Computed values

V2Re [I4/mmm] was studied in DFT-r2SCAN, where its 3d-projected local density of states at the Fermi level per eV per vanadium atom equals 0.43 and its 5d-projected local density of states at the Fermi level per eV per rhenium atom equals 0.15. GdYbRh2B2N2 [P4mm] was studied in DFT-r2SCAN, where its 5d-projected local density of states at the Fermi level per eV per gadolinium atom equals 0.18, its 4f-projected local density of states at the Fermi level per eV per gadolinium atom equals 0.021, its 5d-projected local density of states at the Fermi level per eV per ytterbium atom equals 0.14, its 4f-projected local density of states at the Fermi level per eV per ytterbium atom equals 3.39, its 4d-projected local density of states at the Fermi level per eV per rhodium atom equals 0.39 and its 2p-projected local density of states at the Fermi level per eV per boron atom equals 0.19. Within DFT-r2SCAN, In6Ga [C2/m] is found to have a 5s-projected local density of states at the Fermi level per eV per indium atom of 0.098, a 5p-projected local density of states at the Fermi level per eV per indium atom of 0.35, a 4s-projected local density of states at the Fermi level per eV per gallium atom of 0.081 and a 4p-projected local density of states at the Fermi level per eV per gallium atom of 0.37. hexagonal RhZnIn [No. 189] was studied in DFT-r2SCAN, where its 4d-projected local density of states at the Fermi level per eV per rhodium atom equals 0.49, its 3d-projected local density of states at the Fermi level per eV per zinc atom equals 0.013, its 5s-projected local density of states at the Fermi level per eV per indium atom equals 0.099 and its 5p-projected local density of states at the Fermi level per eV per indium atom equals 0.37. Pd2Pt3Ge2 [C2/m] was studied in DFT-r2SCAN, where its 4d-projected local density of states at the Fermi level per eV per palladium atom equals 0.25, its 5d-projected local density of states at the Fermi level per eV per platinum atom equals 0.32, its 4s-projected local density of states at the Fermi level per eV per germanium atom equals 0.084 and its 4p-projected local density of states at the Fermi level per eV per germanium atom equals 0.27. La2Au4Ga3Sb [P-4m2] was studied in DFT-r2SCAN, where its 5p-projected local density of states at the Fermi level per eV per antimony atom equals 0.37. Within DFT-r2SCAN, hexagonal Sc<sub>3</sub>Pd<sub>2</sub>Ag<sub>3</sub> [No. 189] is found to have a 3d-projected local density of states at the Fermi level per eV per scandium atom of 1.18, a 4d-projected local density of states at the Fermi level per eV per palladium atom of 0.10 and a 4d-projected local density of states at the Fermi level per eV per silver atom of 0.049. tetragonal TiNiRhSn [No. 119] was studied in DFT-r2SCAN, where its 3d-projected local density of states at the Fermi level per eV per titanium atom equals 0.27, its 3d-projected local density of states at the Fermi level per eV per nickel atom equals 0.24, its 4d-projected local density of states at the Fermi level per eV per rhodium atom equals 0.12, its 5s-projected local density of states at the Fermi level per eV per tin atom equals 0.003 and its 5p-projected local density of states at the Fermi level per eV per tin atom equals 0.068. Within DFT-r2SCAN, trigonal CoIrSb<sub>2</sub> [No. 164] is found to have a 3d-projected local density of states at the Fermi level per eV per cobalt atom of 0.83, a 5d-projected local density of states at the Fermi level per eV per iridium atom of 0.41, a 5s-projected local density of states at the Fermi level per eV per antimony atom of 0.034 and a 5p-projected local density of states at the Fermi level per eV per antimony atom of 0.26. Within DFT-r2SCAN, rhombohedral ZnAl [No. 166] is found to have a 3d-projected local density of states at the Fermi level per eV per zinc atom of 0.009 and a 3p-projected local density of states at the Fermi level per eV per aluminum atom of 0.24. Within DFT-r2SCAN, tetragonal Y<sub>3</sub>MgNi<sub>2</sub> [No. 123] is found to have a 4d-projected local density of states at the Fermi level per eV per yttrium atom of 0.73 and a 3d-projected local density of states at the Fermi level per eV per nickel atom of 0.57. Within DFT-r2SCAN, tetragonal Y<sub>2</sub>Pd<sub>3</sub>ZnAl<sub>4</sub> [No. 115] is found to have a 4d-projected local density of states at the Fermi level per eV per yttrium atom of 1.05, a 4d-projected local density of states at the Fermi level per eV per palladium atom of 0.25, a 3d-projected local density of states at the Fermi level per eV per zinc atom of 0.017 and a 3p-projected local density of states at the Fermi level per eV per aluminum atom of 0.66. Within DFT-r2SCAN, orthorhombic Mg<sub>3</sub>ZnIn<sub>2</sub> [No. 72] is found to have a 3d-projected local density of states at the Fermi level per eV per zinc atom of 0.009, a 5s-projected local density of states at the Fermi level per eV per indium atom of 0.052 and a 5p-projected local density of states at the Fermi level per eV per indium atom of 0.63. tetragonal NbPt<sub>2</sub>Be [No. 123] was studied in DFT-r2SCAN, where its 4d-projected local density of states at the Fermi level per eV per niobium atom equals 0.82 and its 5d-projected local density of states at the Fermi level per eV per platinum atom equals 0.27. Within DFT-r2SCAN, tetragonal Pd<sub>7</sub>InS<sub>2</sub> [No. 139] is found to have a 4d-projected local density of states at the Fermi level per eV per palladium atom of 0.52, a 5s-projected local density of states at the Fermi level per eV per indium atom of 0.086, a 5p-projected local density of states at the Fermi level per eV per indium atom of 0.091 and a 3p-projected local density of states at the Fermi level per eV per sulfur atom of 0.78. hexagonal Ti<sub>3</sub>Rh<sub>2</sub>IrGa<sub>3</sub> [No. 189] was studied in DFT-r2SCAN, where its 3d-projected local density of states at the Fermi level per eV per titanium atom equals 0.62, its 4d-projected local density of states at the Fermi level per eV per rhodium atom equals 0.35, its 5d-projected local density of states at the Fermi level per eV per iridium atom equals 0.12, its 4s-projected local density of states at the Fermi level per eV per gallium atom equals 0.012 and its 4p-projected local density of states at the Fermi level per eV per gallium atom equals 0.18.